Simulation summary

RPBE//rev-vdW-DF2 predicts that a (1 3 0)-oriented ScSi surface (#63) (outer planes as cut: Sc/Si/Si/Sc at depths of 0.0/0.4/1.7/2.1 Å, axes: 4.0 × 9.9 × 3.7 Å) (remark: not checked against measurements) has a work function of 3.08 eV. HSE06 gives a Ga vacancy near the interface of pseudomorphic Al0.5Ga0.5N on GaN(0001) (6.0 Å into the Al0.5Ga0.5N from interface 2, the N face, (000-1), of GaN against Al0.5Ga0.5N, at a site bonded to 4 N) (remark: one site in one model; the defect moves or rebonds away from this site; this method missed its lab check) a Fermi contact coupling of 14N at the atom carrying the most spin, charge state +2 of 54.1 MHz.